r²SCAN gives CaSb2O4 [C2/m] a photon energy at which the absorption coefficient reaches 10 μm⁻¹ of 3.749 eV, a reflectance (589 nm) of 15.66 %, a 589 nm refractive index of 2.310, an extinction coefficient at 589 nm of 0.000, a 193 nm refractive index of 2.041 and an extinction coefficient at 193 nm of 1.338.
HSE06 predicts that orthorhombic lead diselenide (PbSe₂) [Pnnm, #58] has a photon energy at which the absorption coefficient reaches 10 μm⁻¹ of 1.425 eV, a reflectance (589 nm) of 26.93 %, a 589 nm refractive index of 3.013, an extinction coefficient at 589 nm of 0.624, a 193 nm refractive index of 1.541 and an extinction coefficient at 193 nm of 1.947.
evGW0@r2SCAN predicts that monoclinic Al2 Br1 Cl1 S1 Se1 [Pm, #6] (superlattice period 1 + 1) has a photon energy at which the absorption coefficient reaches 10 μm⁻¹ of 6.488 eV, a reflectance (589 nm) of 10.25 %, a 589 nm refractive index of 1.942, an extinction coefficient at 589 nm of 0.000, a 193 nm refractive index of 2.613 and an extinction coefficient at 193 nm of 0.128.
HSE06 gives monoclinic Cd2 S2 Se1 Te1 Zn2 [C2, #5] (superlattice period 1 + 1) a photon energy at which the absorption coefficient reaches 10 μm⁻¹ of 3.546 eV, a reflectance (589 nm) of 20.16 %, a 589 nm refractive index of 2.629, an extinction coefficient at 589 nm of 0.030, a 193 nm refractive index of 2.510 and an extinction coefficient at 193 nm of 1.759.
revM11 gives post-perovskite magnesium metagermanate [Cmcm, #63] a photon energy at which the absorption coefficient reaches 10 μm⁻¹ of 11.22 eV, a reflectance (589 nm) of 5.474 %, a 589 nm refractive index of 1.611, an extinction coefficient at 589 nm of 0.000, a 193 nm refractive index of 1.672 and an extinction coefficient at 193 nm of 0.000. Experimentally, MgGeO3 (phase not stated) has a refractive index of 1.741 (at 589 nm, least principal value).
HSE06 predicts that tetragonal aluminium telluride (Al₂Te₃) [I4₁md, #109] has a photon energy at which the absorption coefficient reaches 10 μm⁻¹ of 3.595 eV, a reflectance (589 nm) of 19.89 %, a 589 nm refractive index of 2.610, an extinction coefficient at 589 nm of 0.000, a 193 nm refractive index of 1.946 and an extinction coefficient at 193 nm of 2.305.
r²SCAN gives LaYAl2O6 [P4/mmm] (2 + 2 superlattice) a photon energy at which the absorption coefficient reaches 10 μm⁻¹ of 5.208 eV, a reflectance (589 nm) of 12.73 %, a 589 nm refractive index of 2.110, an extinction coefficient at 589 nm of 0.000, a 193 nm refractive index of 2.429 and an extinction coefficient at 193 nm of 0.975.
PBEsol+D3 gives monoclinic Al2 Br2 S1 Se1 [Pm, #6] a photon energy at which the absorption coefficient reaches 10 μm⁻¹ of 4.183 eV, a reflectance (589 nm) of 15.46 %, a 589 nm refractive index of 2.296, an extinction coefficient at 589 nm of 0.000, a 193 nm refractive index of 2.267 and an extinction coefficient at 193 nm of 1.141.
HSE06 gives tetragonal Ge1 Hf1 O8 Zr2 [I4̄, #82] (superlattice period 1 + 1) a photon energy at which the absorption coefficient reaches 10 μm⁻¹ of 6.266 eV, a reflectance (589 nm) of 12.34 %, a 589 nm refractive index of 2.083, an extinction coefficient at 589 nm of 0.000, a 193 nm refractive index of 2.797 and an extinction coefficient at 193 nm of 0.259.
r2SCAN+D3(BJ) predicts that tetragonal Ge1 Se4 Sn1 [I4̄, #82] (superlattice period 1 + 1) has a photon energy at which the absorption coefficient reaches 10 μm⁻¹ of 2.326 eV, a reflectance (589 nm) of 28.45 %, a 589 nm refractive index of 3.282, an extinction coefficient at 589 nm of 0.115, a 193 nm refractive index of 1.855 and an extinction coefficient at 193 nm of 1.845.
MS2 predicts that monoclinic Ba2 Br1 C1 I1 N1 P1 [Cm, #8] (superlattice period 1 + 1) has a photon energy at which the absorption coefficient reaches 10 μm⁻¹ of 3.289 eV, a reflectance (589 nm) of 13.28 %, a 589 nm refractive index of 2.147, an extinction coefficient at 589 nm of 0.000, a 193 nm refractive index of 2.014 and an extinction coefficient at 193 nm of 0.965.
r2SCAN+D3(BJ) gives ZnCN2 [R-3m] a photon energy at which the absorption coefficient reaches 10 μm⁻¹ of 4.482 eV, a reflectance (589 nm) of 15.16 %, a 589 nm refractive index of 2.275, an extinction coefficient at 589 nm of 0.000, a 193 nm refractive index of 1.998 and an extinction coefficient at 193 nm of 1.354.